r2SCAN+U run on U4Li3KO12 (Im-3) finished: net magnetic moment = 0.0 μB/atom
r²SCAN run on NaLi2Cd3P3 (I-4m2) finished: net magnetic moment = 0.0 μB/atom
LAK run on BaMg2P2 (I4/mmm) finished: net magnetic moment = 0.0 μB/atom
r2SCAN+rVV10 run on MnCd4Se5 (I-4) finished: net magnetic moment = 0.0 μB/atom
GGA-PBE run on InPF6 (Fm-3m) finished: net magnetic moment = 0.0 μB/atom
HSE run on Cu2O (I4/mmm) finished: net magnetic moment = 0.0 μB/atom
HSE run on MnCsO2 (Pnma) finished: net magnetic moment = 1.0 μB/atom
r²SCAN run on CrInSe2 (P63/mmc) (remark: the magnetic order is undecided) finished: net magnetic moment = 0.8 μB/atom